Calculated properties

Crystal & Functional & Remark & Thermochemical threshold energy at 0 K [eV] \\
\hline
dissociative electron attachment to gas-phase SiHClBrI yielding I⁻ and SiHClBr & PBE0-D3(BJ)//ωB97X-D3(BJ) & not checked against measurements & 0.10 \\
gas-phase dissociative electron attachment e⁻ + GeH2(NMe2)2 → GeH(NMe2)2 + H⁻ & PBE0-D3(BJ)//ωB97X-D3(BJ) & not checked against measurements & 2.67 \\
gas-phase dissociative electron attachment e⁻ + Si(OH)(OtBu) → Si(OH)⁻ + OtBu & ωB97M-V//ωB97X-D3(BJ) & not checked against measurements & 4.58 \\
LaF$_2$⁻ formation by electron attachment to gas-phase LaF$_3$ with loss of a neutral fluorine atom & B2GP-PLYP-D3(BJ)//ωB97X-D3(BJ) & not checked against measurements & 5.68 \\
gas-phase dissociative electron attachment e⁻ + BMe2(OAc) → BMe(OAc)⁻ + CH3 & CCSD(T)//ωB97X-D3(BJ) & not checked against measurements & 2.73 \\
electron-induced dipolar dissociation of gaseous Ru(CO)$_2$(PF$_3$) into Ru(CO)$_2$⁺ and PF$_3$⁻ & ωB97M-V//ωB97X-D3(BJ) & not checked against measurements & 9.11 \\
gas-phase dissociative ionization e⁻ + Mo(tBu)Cl5 → MoCl5⁺ + tBu + 2 e⁻ & ωB97M-V//ωB97X-D3(BJ) & not checked against measurements; the neutral has a lower form & 9.54 \\
the gas-phase dissociative ionization e⁻ + BF(NH2)2 → B(NH2)2 + F⁺ + 2 e⁻ & B2GP-PLYP-D3(BJ)//ωB97X-D3(BJ) & not checked against measurements & 24.53 \\
the gas-phase dissociative ionization e⁻ + GeClBr → GeCl + Br⁺ + 2 e⁻ & ωB97M-V//ωB97X-D3(BJ) & not checked against measurements & 15.09 \\
gas-phase electron-impact dissociative ionization WF$_2$(NH$_2$) + e⁻ → NH$_2$⁺ + WF$_2$ + 2e⁻ & ωB97M-V//ωB97X-D3(BJ) & not checked against measurements; a ground state's spin is unsure & 14.83 \\
gas-phase dissociative ionization e⁻ + Nb(NtBu)Br2 → Nb(NtBu)Br⁺ + Br + 2 e⁻ & r2SCAN-D4//ωB97X-D3(BJ) & not checked against measurements & 11.09 \\
gas-phase dissociative electron attachment e⁻ + FeCp(CO)2 → Fe(CO)2⁻ + Cp & r2SCAN-D4//ωB97X-D3(BJ) & not checked against measurements; the double hybrid and the other functionals disagree; a ground state's spin is unsure & 3.24 \\